At the PBEsol ΔSCF on r²SCAN+rVV10 geometries level, a surface Ta atom (bonded to 10 Ta, and to Ti of the adsorbate; 0.3 Å below the adsorbate-free surface's top heavy atom) beside the adsorbed product of the step TiCl3* → TiCl2* + Cl* (earlier: TiCl4 dissociates at its bond to Cl) on Ta(110) (clean surface) (surface coverage 0.81 nm⁻²) (remark: its lab check passed, but had no case like this; may be in another magnetic state; the product may have lower forms) shows a BE(Ta 4f7/2) relative to the Fermi edge with single-line experimental calibration of 21.34 eV and a Ta 4f7/2 binding energy shift relative to the substrate peak of -0.22 eV. According to PBEsol ΔSCF on r²SCAN+rVV10 geometries, a surface Ta atom (bonded to 3 N, and to O and C of the adsorbate; level with the adsorbate-free surface's top heavy atom; Ta-N 2.22 to 2.27 Å, Ta-adsorbate O 2.09 Å, Ta-adsorbate C 2.36 Å) beside reacted acetic acid (split into C2H3O (on Ta), O (on Ta) and H (on Ta)) on bare θ-TaN(0001), ending in Ta (surface coverage 1.12 nm⁻²) (remark: its lab check passed, but had no case like this; the surface is metastable, as it has a lower form; its calibration, in a metal, may not carry over; other products may be lower) has a BE(Ta 4f7/2) relative to the Fermi edge with single-line experimental calibration of 23.20 eV.